DFT results

Calculations on cubic Nb6WSn (Pm-3) with r²SCAN yield a Sn 5p orbital occupancy per atom of 2.8 and a barycentre of the filled part of the Sn 5p band referenced to the Fermi energy of -3.39 eV.